formula  space group  theory  result
KSc(SO₄)₂  P3̄  r2SCAN+rVV10  lowest optical vibration at Γ 94 cm⁻¹; highest vibration at Γ, with the longitudinal shift 1303 cm⁻¹
Lu₂CBr₂  R3̄m  r2SCAN+D4  holes' least distance to the next band, among the states near their edge 0.00 eV; hole mass in the lightest direction 1.11 mₑ; hole mass in the heaviest direction 26.56 mₑ; holes' distance to the next band at their edge 0.00 eV; mean electron mass within the layers 0.35 mₑ